Computed values

Task: estimate the DFT-PBE result for the δ-HfN(001) surface (6.7 Å film).
Answer: density of states within about 0.2 eV of the Fermi level 0.307 states/eV per atom

Task: estimate the DFT-PBEsol result for ordered Hf0.2Zr0.8N in I4/m.
Answer: density of states within about 0.2 eV of the Fermi level 0.317 states/eV per atom

Task: estimate the DFT-PBEsol result for the NiPdCo(11-20) surface in P3m1 (3.9 Å film).
Answer: density of states within about 0.2 eV of the Fermi level 1.394 states/eV per atom, spin polarisation near the Fermi level -73.85 % and largest spin moment on one atom 2.009 μB

Q: What does RPBE give for L11 CuNi (remark: doubtful)?
A: The density of states within about 0.2 eV of the Fermi level is 0.814 states/eV per atom and the spin polarisation near the Fermi level is -21.32 %.

Q: What does DFT-PBEsol give for the (11-20) surface of PTaC2 in R3m (15.2 Å film) (remark: doubtful: the cells may differ in a second way, such as a distortion that only some of them made, so their differences needn't come from the stated change)?
A: The density of states within about 0.2 eV of the Fermi level is 0.482 states/eV per atom.

Q: What does r²SCAN+rVV10 give for the tetragonal Fe2BaAs2(101) surface in I4/mmm (7.6 Å film) (remark: doubtful)?
A: The density of states within about 0.2 eV of the Fermi level is 0.946 states/eV per atom.

Q: What does DFT-r2SCAN give for the MoW2(100) surface in Cmmm (9.0 Å film) (remark: doubtful)?
A: The density of states within about 0.2 eV of the Fermi level is 0.787 states/eV per atom.

Q: What does DFT-PBE give for the (100) surface of orthorhombic NiGe in Pnma (10.6 Å film)?
A: The density of states within about 0.2 eV of the Fermi level is 0.440 states/eV per atom.

Task: estimate the DFT-PBEsol result for the Co3IrRu(110) surface in I4mm (7.4 Å film).
Answer: density of states within about 0.2 eV of the Fermi level 1.418 states/eV per atom, spin polarisation near the Fermi level -27.05 % and largest spin moment on one atom 1.750 μB

Task: estimate the DFT (LDA) result for the Ni3Pt(001) surface in C2/c (3.7 Å film).
Answer: density of states within about 0.2 eV of the Fermi level 1.844 states/eV per atom, spin polarisation near the Fermi level -74.34 % and largest spin moment on one atom 0.804 μB

Q: What does DFT-r2SCAN give for AlCo2Ta in P4/mmm?
A: The density of states within about 0.2 eV of the Fermi level is 0.646 states/eV per atom and the mean Fermi velocity is 4.041 10⁵ m/s.

Task: estimate the RPBE result for a (100)-oriented film of ordered Ti0.5Zr0.5 (about 8 Å thick ({11-20} on the underlying hexagonal axes), with V for the outermost Ti).
Answer: density of states within about 0.2 eV of the Fermi level 1.175 states/eV per atom, spin polarisation near the Fermi level -0.77 % and largest spin moment on one atom 1.838 μB

Q: What does r²SCAN+SOC give for the Ru2YP2(100) surface in I4/mmm (8.0 Å film)?
A: The density of states within about 0.2 eV of the Fermi level is 0.526 states/eV per atom.

Task: estimate the DFT-PBEsol result for a (11-20) film of Ta2BP (about 8 Å thick (on the ordered crystal's own axes), with Al for the outermost B).
Answer: density of states within about 0.2 eV of the Fermi level 0.625 states/eV per atom

Q: What does LDA (VWN) give for rutile-type MoO2?
A: The density of states within about 0.2 eV of the Fermi level is 0.328 states/eV per atom.

Task: estimate the rev-vdW-DF2 result for a sheet of HfSnSe4 in P2/m (1 layer).
Answer: density of states within about 0.2 eV of the Fermi level 0.224 states/eV per atom